First-principles data

wet-etch step in which aqueous HF2⁻ breaks the Si-O bond of the SiO2 cluster model Si(OSiH3)F2-OSiH3, 6 added explicit waters, c(etchant) = 1 mol/L, along the associative path
functional: PBE0-D3(BJ)/SMD//B3LYP-D4
remark: this method missed its lab check
Gibbs free energy change at 25 °C on going from the separated reactants to transition state 4 (breaking of the Si-O bond): 22.5 kJ mol⁻¹
ΔG of the product complex vs. separated reactants (25 °C): 3.7 kJ mol⁻¹

aqueous cleavage of the Si-O bond of SiF3-OAl(OH)3⁻ (a cluster model of a silicate of Al) by HF with H3O⁺, reactants plus 3 explicit H2O, preformed etchant complex conc. 1 M, associative mechanism
functional: ωB97M-V/SMD//B3LYP-D4
remark: this method missed its lab check; in ωB97M-V/SMD it lies below a neighboring minimum, so is no barrier from that side; includes the metal's uptake of water; the metal may hold too few waters; forms with a further bridge, which can be much lower, were left out
TS4 Gibbs energy ΔG referenced to the separate reactants at 25 °C (transfer of hydrogen): -54.2 kJ mol⁻¹

the aqueous cleavage of the Si-O bond of Si(NH2)3-OSiH3 (a cluster model of silicon oxynitride) by HF with H3PO4, 3 further explicit waters, etchant at 1 mol/L, its parts already together, associative path
functional: LC-ωPBE-D3(BJ)/SMD//B3LYP-D4
remark: this method missed its lab check
ΔG_TS4 relative to infinitely separated reactants (Si-O made, H transferred), 25 °C: -45.3 kJ mol⁻¹
free energy of the adduct INT4 relative to the isolated reactants at 25 °C: -147.4 kJ mol⁻¹
Gibbs energy of the fifth transition state relative to the separated reactants (Si-O breaks and 2 H transfers, 25 °C): -45.1 kJ/mol
ΔG of the product complex vs. separated reactants (25 °C): -90.3 kJ mol⁻¹

Si–N bond cleavage in the silicon nitride cluster model Si(NH2)2(OH)-NH2 by HF with H3PO4 in aqueous solution, reactants plus 3 explicit H2O, preformed etchant complex conc. 1 M, associative mechanism
functional: r2SCAN-D4/SMD//B3LYP-D4
remark: this method missed its lab check
G(TS4) − G(separated reactants) for Si–O bond formation at 25 °C: -68.0 kJ mol⁻¹
Gibbs free energy at 25 °C of adduct intermediate Int5 referenced to the infinitely separated reactants: -112.9 kJ mol⁻¹
ΔG(isolated reactants → adduct IM6) at 25 °C: -145.0 kJ mol⁻¹
ΔG(isolated reactants → TS6) at 25 °C with the Si-N bond breaking in TS6: -110.4 kJ mol⁻¹
ΔG of the product complex vs. separated reactants (25 °C): -156.5 kJ mol⁻¹